DFT results

Formula & Symmetry & Functional & Result \\
\hline
C$_{10}$H$_{12}$ClNO & P$\bar{1}$ & r2SCAN+rVV10 & a-axis hole mass m$_{h}$,a 1.3 mₑ; hole mass along an axis tilted 8° from [01$\bar{1}$] 12 mₑ; hole mass along an axis tilted 13° from [011] 45 mₑ \\
Fr$_{2}$PaF$_{6}$ & P$\bar{3}$m1 & DFT (r2SCAN) & net magnetic moment μ 0.11 μ_B/atom \\
C$_{13}$H$_{20}$O$_{3}$ & P$\bar{1}$ & r2SCAN+rVV10 & average QTAIM charge of C 0.19 e; average QTAIM charge of H 0.05 e; average QTAIM charge of O -1.20 e \\
Y6SnBi2Te3 & C2/m & r2SCAN+rVV10 & cell volume per atom 30.0 Å^3/atom \\
Li$_{2}$Mn$_{3}$RhO$_{8}$ & C2/m & r2SCAN+U & μ_Rh 0.03 μ_B \\
MgIr$_{2}$Al$_{2}$ & P4/mbm & DFT (r2SCAN) & average QTAIM atomic volume of Mg 5.8 Å3; average QTAIM atomic volume of Ir 29.1 Å3; average QTAIM atomic volume of Al 5.2 Å3 \\
Ti$_{5}$TaRu$_{6}$ & Immm & DFT (r2SCAN) & ε$_{1}$ at 633 nm 26; imaginary part of the dielectric constant at a wavelength of 633 nm 32 \\
MgAu$_{4}$Zn$_{2}$Sn & R$\bar{3}$m & DFT (r2SCAN) & L* value 92; a* (CIELAB colour) 1; CIE b* 1; chroma (C*$_{ab}$) 1 \\
NiSnTaO$_{6}$ & P4$_{2}$nm & r2SCAN+U & average QTAIM atomic volume of Ni 7.7 Å3; average QTAIM atomic volume of Sn 9.8 Å3; average QTAIM atomic volume of Ta 9.0 Å3; average QTAIM atomic volume of O 12.4 Å3 \\
Mn$_{5}$Al$_{8}$ & I$\bar{4}$3m & DFT (r2SCAN) & electronic DOS at the Fermi energy 0.35 per eV per atom \\
Sc$_{2}$TeSe & P$\bar{6}$m2 & DFT (r2SCAN) & interband contribution to ε$_{2}$ at 0.5 eV 46; interband contribution to ε$_{2}$ at 0.75 eV 25; interband contribution to ε$_{2}$ at 1 eV 19; interband contribution to ε$_{2}$ at 1.25 eV 14; interband contribution to ε$_{2}$ at 1.5 eV 11; interband contribution to ε$_{2}$ at 2 eV 4.7 \\
Na$_{3}$ScAs$_{2}$Se$_{6}$ & C2/m & DFT (r2SCAN) & conduction-band effective mass 0.52 mₑ \\
Nd$_{2}$Ir$_{3}$Ge$_{5}$ & Ibam & DFT (r2SCAN) & unscreened Drude plasma frequency ħω_p 2.53 eV; smallest principal value of unscreened ħω_p 2.43 eV; lowest plasmon frequency 17.13 eV; fraction of incident sunlight absorbed by an opaque specimen 51 %; visible light transmittance of a 10 nm film 31 %; hyperbolic window width 0.00 eV \\
Cs$_{2}$LiY(BH$_{4}$)$_{6}$ & Fm$\bar{3}$ & DFT (r2SCAN) & incompressibility 20 GPa \\
GeSbF5 & P1 & r2SCAN+rVV10 shifted to the HSE06 gap & principal index of refraction at λ = 589 nm with vibration direction 32° from c 1.67; principal refractive index at 589 nm (32° from b) 1.75; refractive index at 589 nm for light polarized at 55° to a 1.75 \\
FeNb$_{3}$Se$_{10}$ & Pm & r2SCAN+rVV10 & cell volume per atom 22.1 Å^3/atom \\
Mg$_{8}$Ag$_{2}$Sn & Imm2 & DFT (r2SCAN) & shear modulus G 19.0 GPa; Young's modulus E 50.5 GPa; Poisson's ratio ν 0.33; density ρ 3.77 g/cm³; bulk modulus 48.8 GPa; universal anisotropy index (5G_V/G$_{R}$ + K$_{V}$/K$_{R}$ − 6) 0.29 \\
Hf5NbRu6 & Immm & DFT (r2SCAN) & L* value 77; a* (CIELAB colour) 1; CIE b* 1; chroma (C*$_{ab}$) 2 \\
ErNiAl2 & Cmcm & DFT (r2SCAN) & plasma energy 4.01 eV; rms Fermi velocity ⟨v_F²⟩^(1/2) 5.27 ×10⁵ m/s; ρ$_{0λ}$ product 17.2 ×10⁻¹⁶ Ω m²; minimum plasma frequency 3.17 eV; plasma frequency along the direction where it is highest 4.88 eV; figure of merit ρλ along the optimal transport axis 11.8 ×10⁻¹⁶ Ω m² \\
Ag$_{8}$ZnAl$_{4}$ & C2/m & DFT (r2SCAN) & unscreened Drude plasma frequency ħω_p 7.14 eV; smallest principal value of unscreened ħω_p 6.50 eV; −ε$_{1}$/ε$_{2}$ at 633 nm 0.83; fraction of incident sunlight absorbed by an opaque specimen 23 %; visible light transmittance of a 10 nm film 23 %; hyperbolic window width 0.00 eV \\
Na$_{6}$OBr$_{4}$ & R$\bar{3}$c & r2SCAN shifted to the HSE06 gap & n(0) 1.65; electronic part of the relative permittivity (ε$_{el}$) 2.73; RI at 589 nm 1.68; optical birefringence (λ → ∞) 0.005; birefringence at 589 nm 0.007; Abbe number (ν$_{d}$) 28 \\
CaMgPd$_{2}$Ge$_{2}$ & P$\bar{3}$m1 & DFT (r2SCAN) & interband contribution to ε$_{2}$ at 3 eV 5.6; interband contribution to ε$_{2}$ at 5 eV 6.7 \\
monoclinic HoNi2B2 & C2/c, #15 & DFT (r2SCAN) & interband contribution to ε$_{2}$ at 0.5 eV 57; interband contribution to ε$_{2}$ at 0.75 eV 42; interband contribution to ε$_{2}$ at 1 eV 32; interband contribution to ε$_{2}$ at 1.25 eV 22; interband contribution to ε$_{2}$ at 1.5 eV 22; interband contribution to ε$_{2}$ at 2 eV 15 \\
LaAuGaAl$_{2}$ & Imm2 & DFT (r2SCAN) & elastic constant C$_{44}$ 60.1 GPa; elastic constant C$_{55}$ 52.9 GPa; elastic constant C$_{66}$ 50.0 GPa \\